[PBEsol+DMFT] GaRu2Sc3 (P4/mmm, No. 123): largest lasting moment of a d shell in the paramagnet = 0.037 μB, largest instantaneous moment of a d shell = 1.437 μB, mass enhancement of the quasiparticles = 1.051
[PBEsol+DMFT] CuIrNi (I4mm, No. 107), at a pressure of 7.5 GPa: largest lasting moment of a d shell in the paramagnet = 0.158 μB, largest instantaneous moment of a d shell = 1.040 μB, mass enhancement of the quasiparticles = 1.268
[PBEsol+DMFT] HfAl2Mn3 (P4/mmm), +1.8% shear strain between [100] and [001]: largest lasting moment of a d shell in the paramagnet = 2.821 μB, largest instantaneous moment of a d shell = 3.135 μB
[PBEsol+DMFT] Rh2Ta5 (I4/mmm, No. 139): largest lasting moment of a d shell in the paramagnet = 0.034 μB, largest instantaneous moment of a d shell = 1.239 μB, mass enhancement of the quasiparticles = 1.027